Simulation summary

Ruddlesden-Popper Sr3Ti2O7, (001) film at +0.5% biaxial strain, space group I4/mmm | r2SCAN+rVV10 (remark: not checked against measurements) | effective coordination number (ECoN) of Ti 6 | Δr_max(Ti) from the ideal site 0.04 Å | Δr_max(O) from the ideal site 0.05 Å